Computed values

Crystal, Space group, System, Method, Result
CoNi3Si4, Pm, dilute Ga solute, r2SCAN, enthalpy of dissolution per Ga atom 0.07 eV; ΔH_sol(Ga) at saturation 0.36 eV; V(cell with one Ga solute) − V(pristine cell) 2.2 Å³
V5CuO12, "C2, #5", -, HSE06, computed lowest direct bandgap 1.17 eV